La₈AsP₃Te₄ (No. 166)
functional: r²SCAN+rVV10
bare plasma frequency ωpl: 3.29 eV
root-mean-square Fermi velocity: 5.34 ×10⁵ m/s
interconnect figure of merit ρλ: 25.4 ×10⁻¹⁶ Ω m²
ħω_p,min: 2.62 eV
largest principal plasma frequency: 3.57 eV
resistivity–mean free path product along the best axis: 21.7 ×10⁻¹⁶ Ω m²